Simulation summary

compound; system; functional; remark; isotropic ¹⁷⁷Hf hyperfine coupling a [MHz]; axial ¹⁷⁷Hf hyperfine coupling b (A∥ = a + 2b) [MHz]
hafnon (hafnium silicate); defect pair of La at the Hf position and H in an interstitial position (La_{Hf}–H_{i}), charge +1, spin 1/2, about C1 symmetry, nucleus: Hf with 8 O at 2.03 to 2.30 Å, 2.08 Å from the atom with the most spin; HSE; "the defect's images may have set the spin's place; the isotropic part lacks core polarization"; -17.8; -0.60